Simulation summary

[PBEsol0] orthorhombic Hf3PbO8 (Immm, No. 71): theoretical band gap = 3.94 eV
[HSE] RbK2Bi (Fm-3m): theoretical band gap = 0.68 eV
[HSE] Ti3ReNi2 (P4/mmm), +1.5% uniaxial strain along [100]: theoretical band gap = 0.00 eV
[r2SCAN+rVV10] 1T-TaSe2 (P-3m1), +1.6% uniaxial strain along [11-20]: theoretical band gap = 0.00 eV [measured: unstrained TaSe2 (phase not stated): band gap 0 eV (a metal, no gap)]
[HISS] tetragonal CuSc3N2S2 (P-4m2, No. 115): theoretical band gap = 2.79 eV
[DD-RSH-CAM] rhombohedral BaSe (R3m, No. 160), keeping the BaTe lattice: theoretical band gap = 3.43 eV [measured: unstrained BaSe (NaCl type, Fm-3m): band gap 3.42 eV (single crystal, 2 K, indirect, X conduction band to Gamma valence band)]
[HISS] Ga5As4Sb (Imm2), on the lattice of Al5As4Sb: theoretical band gap = 1.27 eV
[GGA-PBEsol] cubic Mn3AuN (Pm-3m, No. 221) (remark: not the ground state): theoretical band gap = 0.00 eV
[LDA] monoclinic GaAl3P3As (Pm, No. 6): theoretical band gap = 1.21 eV
[HSE] trigonal W2Mo2SSe7 (P3m1, No. 156): theoretical band gap = 0.92 eV
[r2SCAN+D3(BJ)] orthorhombic Ba2MgBi2 (Cmc21, No. 36): theoretical band gap = 0.90 eV
[MS-PBEl] MoTi4C5 (I4/m): theoretical band gap = 0.00 eV
[WC] orthorhombic NbCuNi6 (Cmmm, No. 65), pressurized to 8 GPa: theoretical band gap = 0.00 eV
[WC] alpha-quartz SiO2, pressurized to 4.5 GPa: theoretical band gap = 6.21 eV [measured: SiO2 (α-quartz, P3121) at ambient pressure: band gap 8.9 eV]
[GGA-PBEsol] hexagonal CsLaTe2 (P63/mmc, No. 194): theoretical band gap = 1.56 eV
[HSE] orthorhombic BeHgMgTe3 (Imm2, No. 44): theoretical band gap = 1.83 eV